First-principles data

We ran HSEsol on tetragonal FeLu3Sb (P4/mmm, No. 123) (on the lattice of La3FeSb) (remark: without LO-TO splitting) and found that its highest-frequency Γ mode without LO–TO splitting is 167 cm^-1.

We ran SevenNet-l3i5+D3(BJ) (machine-learned potential) on rhombohedral GaIn4P2Sb3 (R3m, No. 160) (remark: without LO-TO splitting) and found that its highest-frequency Γ mode without LO–TO splitting is 358 cm^-1.

When rhombohedral AsBiO6Sc2 (R3m, No. 160) is calculated with MACE-MPA-0 (machine-learned potential) (remark: without LO-TO splitting), the highest-frequency Γ mode without LO–TO splitting is 700 cm^-1.

When WC-type TeZr is calculated with PET-OMAD-S (machine-learned potential) (remark: without LO-TO splitting), the highest-frequency Γ mode without LO–TO splitting is 210 cm^-1.

We ran N12 on cubic CoGeSi (F-43m, No. 216) (remark: without LO-TO splitting) and found that its highest-frequency Γ mode without LO–TO splitting is 299 cm^-1.

We ran HSE06 hybrid DFT on tetragonal MgRh3Ti2 (P4/mmm, No. 123) (remark: without LO-TO splitting) and found that its highest-frequency Γ mode without LO–TO splitting is 332 cm^-1.

When tetragonal Ir2MoTa (I-4m2, No. 119) is calculated with MACE-MPA-0 (machine-learned potential) (remark: without LO-TO splitting), the highest-frequency Γ mode without LO–TO splitting is 158 cm^-1.

We ran HSE06 hybrid DFT on orthorhombic F3KLi2 (Immm, No. 71) (remark: without LO-TO splitting) and found that its highest-frequency Γ mode without LO–TO splitting is 472 cm^-1.

When orthorhombic MoRu2W (Pmmm, No. 47) is calculated with DFT (PBEsol) (remark: without LO-TO splitting), the highest-frequency Γ mode without LO–TO splitting is 228 cm^-1.

We ran DFT (PBEsol) on hexagonal AsGeLa2Pd2 (P-6m2, No. 187) (remark: without LO-TO splitting) and found that its highest-frequency Γ mode without LO–TO splitting is 216 cm^-1.

We ran MACE-MPA-0 (machine-learned potential) on tetragonal AuTi2V2 (I4/mmm, No. 139) (remark: without LO-TO splitting) and found that its highest-frequency Γ mode without LO–TO splitting is 205 cm^-1.

When tetragonal Ba2O5Sc2 (P4/mmm, No. 123) (at 3 GPa) is calculated with DFT-LDA (remark: without LO-TO splitting), the highest-frequency Γ mode without LO–TO splitting is 789 cm^-1.

When InGa2Ge (Pmmm) is calculated with DFT (PBEsol) (remark: without LO-TO splitting), the highest-frequency Γ mode without LO–TO splitting is 158 cm^-1.

When monoclinic AsCl2F (Cm, No. 8) (at 1.5 GPa) is calculated with rVV10 (remark: without LO-TO splitting), the highest-frequency Γ mode without LO–TO splitting is 477 cm^-1.

We ran DFT (PBEsol) on rhombohedral AsGa4In3P6 (R3m, No. 160) (+1.5% biaxial strain in the (0001) plane) (remark: without LO-TO splitting) and found that its highest-frequency Γ mode without LO–TO splitting is 368 cm^-1.

We ran PET-MAD-S 1.6 (machine-learned potential) on orthorhombic RuV3 (Immm, No. 71) (on the lattice of Nb3Ru) (remark: without LO-TO splitting) and found that its highest-frequency Γ mode without LO–TO splitting is 224 cm^-1.

When beta1-Cu3Al (Fm-3m) (+2% biaxial strain in the (111) plane, other dimensions held) is calculated with HSE06 hybrid DFT (remark: without LO-TO splitting), the highest-frequency Γ mode without LO–TO splitting is 275 cm^-1.

When cubic Cr2Ti (Fd-3m, No. 227) (+3% biaxial strain in the (001) plane) is calculated with DFT (PBEsol) (remark: without LO-TO splitting), the highest-frequency Γ mode without LO–TO splitting is 401 cm^-1.

When tetragonal Cu4Zn5 (I4/mmm, No. 139) (at 16 GPa) is calculated with DFT (PBEsol) (remark: without LO-TO splitting), the highest-frequency Γ mode without LO–TO splitting is 248 cm^-1.

We ran DFT (PBEsol) on hexagonal MnPd5 (P-62m, No. 189) (+2.25% shear strain between [1-100] and [11-20]) (remark: not the ground state; doubtful: the differences between the cells may be largely numerical noise or rounding; without LO-TO splitting) and found that its highest-frequency Γ mode without LO–TO splitting is 226 cm^-1.

When rhombohedral Al2Ni5 (R-3m, No. 166) is calculated with EAM (force field) (remark: without LO-TO splitting), the highest-frequency Γ mode without LO–TO splitting is 341 cm^-1.

When CdCo2P2 (I4/mmm) (+1.5% biaxial strain in the (100) plane) is calculated with MACE-MPA-0 (machine-learned potential) (remark: without LO-TO splitting), the highest-frequency Γ mode without LO–TO splitting is 375 cm^-1.

We ran EAM (force field) on hexagonal FePd5 (P-62m, No. 189) (remark: without LO-TO splitting) and found that its highest-frequency Γ mode without LO–TO splitting is 216 cm^-1.

We ran PET-MAD-S 1.6 (machine-learned potential) on cubic Cl6Fr2KY (Fm-3m, No. 225) (remark: without LO-TO splitting) and found that its highest-frequency Γ mode without LO–TO splitting is 275 cm^-1.

We ran GFN1-xTB (tight binding) on In5PAs3Sb (Imm2) (remark: without LO-TO splitting) and found that its highest-frequency Γ mode without LO–TO splitting is 324 cm^-1.

When rhombohedral Al2As2Ga3Sb3 (R3m, No. 160) is calculated with DFT (PBEsol) (remark: without LO-TO splitting), the highest-frequency Γ mode without LO–TO splitting is 348 cm^-1.

When tetragonal BiSbTl2 (I-42d, No. 122) is calculated with r2SCAN meta-GGA (remark: without LO-TO splitting), the highest-frequency Γ mode without LO–TO splitting is 140 cm^-1.

We ran PET-MAD-S 1.6 (machine-learned potential) on trigonal F6GaKSn (P312, No. 149) (remark: without LO-TO splitting) and found that its highest-frequency Γ mode without LO–TO splitting is 509 cm^-1.

We ran r2SCAN meta-GGA on monoclinic Pb2SSeTe2Zn2 (Pm, No. 6) (remark: without LO-TO splitting) and found that its highest-frequency Γ mode without LO–TO splitting is 279 cm^-1.

We ran PET-MAD-S 1.6 (machine-learned potential) on L12 TaCo3 (Pm-3m) (+1.5% biaxial strain in the (001) plane) (remark: without LO-TO splitting) and found that its highest-frequency Γ mode without LO–TO splitting is 253 cm^-1.

We ran r2SCAN meta-GGA on tetragonal CsGa2LiS4 (I-4, No. 82) (remark: without LO-TO splitting) and found that its highest-frequency Γ mode without LO–TO splitting is 365 cm^-1.

We ran HSE03 on cubic CuMgRuSn (F-43m, No. 216) (remark: without LO-TO splitting) and found that its highest-frequency Γ mode without LO–TO splitting is 272 cm^-1.